Computed values

We ran r²SCAN ΔSCF on the nearest metal to an H on metal at interstitial H (charge -1) in amorphous InGaZnO4 of low density (5.24 g/cm³) (remark: not checked against measurements; a learned potential made the glass; most sites probably have a lower form) and found that its scatter (1σ) of the core-level Ga 2p binding-energy shift (over 10 sites where that is Ga) is 0.25 eV.